Compound	Symmetry	Functional	Result
Y8As4S3	C2/m, No. 12	PBEsol	D_calc 5.24 g/cc; ΔE vs. competing phases 20 meV/atom; DOS at E_F 0.42 per eV per atom
Gd3Mg3In2Pb (11-21) surface	P-62m, No. 189	RPBE	RPBE ΔE_ads(*H) -0.77 eV; *OH adsorption energy ΔE from RPBE -2.15 eV; difference in adsorption energy (H minus OH) calculated with the RPBE functional 1.38 eV